Crystal	Symmetry	System	Functional	Remark	Result
monoclinic palladium niobium selenide (PdNb2Se6)	C2/m	-	vdW-DF-cx	-	density of states within about 0.4 eV of the Fermi level 0.238 states/eV per atom
orthorhombic Co4Al13 intermetallic	Pnnm	Si_Al defect (site 8 of 15), 1 out of 78	HISS	-	density of states within about 0.4 eV of the Fermi level 0.217 states/eV per atom
V6Ge2P	P31m	-	OFR2	-	density of states within about 0.4 eV of the Fermi level 0.877 states/eV per atom
monoclinic Ga5InN5As	Cm	Sn_Ga defect (site 2 of 5), 1 out of 15	DFT-HSE06	-	density of states within about 0.4 eV of the Fermi level 0.059 states/eV per atom
Co2Ag2Cu3	Cm	Pd substituting for Ag (next to 4 Ag, 5 Co and 3 Cu), 1 in 10	DFT-r2SCAN	-	density of states within about 0.4 eV of the Fermi level 0.540 states/eV per atom; spin polarisation near the Fermi level -51.01 %; net spin moment of the cell 18.64 μB; largest spin moment on one atom 1.997 μB
trigonal Mg3PdGa2Al3 intermetallic	P31m	neutral V_Ga defect, calculated in a cell of 27 atoms	WC	-	density of states within about 0.4 eV of the Fermi level 0.368 states/eV per atom
triclinic BaAg2Bi2 intermetallic	P-1	Pb_Ag defect (6-fold site), 1 out of 12	DFT-PBEsol	-	density of states within about 0.4 eV of the Fermi level 0.327 states/eV per atom
hexagonal hafnium molybdenum nitride (HfMo2N3)	P6_322	-	rMS-RPBEl	-	density of states within about 0.4 eV of the Fermi level 0.403 states/eV per atom
cubic copper sulfide (CuS)	F-43m	-	DFT-PBEsol	-	density of states within about 0.4 eV of the Fermi level 0.740 states/eV per atom
A15 RhCr3	-	-	DFT-r2SCAN	-	density of states within about 0.4 eV of the Fermi level 1.396 states/eV per atom
triclinic AgCa2TeO6	P1	neutral V_O defect (site 2 of 6), calculated in a cell of 30 atoms	mBEEF	-	density of states within about 0.4 eV of the Fermi level 0.139 states/eV per atom
tetragonal zirconium telluride (Zr5Te4)	I4/m	Bi_Zr defect (12-fold site), 1 out of 15	DFT-HSE06	-	density of states within about 0.4 eV of the Fermi level 0.457 states/eV per atom
hexagonal tin telluride (SnTe2)	P6_3mc	I_Te defect (site 1 of 2), 1 out of 16	optB88-vdW	doubtful: it relaxed to a cell whose proportions differ from the given one's by over 8%	density of states within about 0.4 eV of the Fermi level 0.644 states/eV per atom
rhombohedral palladium gold phosphide (Pd3AuP8)	R-3	-	HSEsol+SOC	-	density of states within about 0.4 eV of the Fermi level 0.297 states/eV per atom
Mn5B3	Fmmm	neutral B vacancy (9-fold site), 32-atom cell	DFT-r2SCAN	-	density of states within about 0.4 eV of the Fermi level 0.495 states/eV per atom; spin polarisation near the Fermi level 19.07 %; net spin moment of the cell 36.09 μB; largest spin moment on one atom 2.521 μB
trigonal rubidium technetium fluoride (Rb2TcF6)	P-3m1	neutral V_F defect, calculated in a cell of 27 atoms	DFT-PBEsol	doubtful: the average over energy may be far from the value at the Fermi level itself, and can even change the other way	density of states within about 0.4 eV of the Fermi level 0.962 states/eV per atom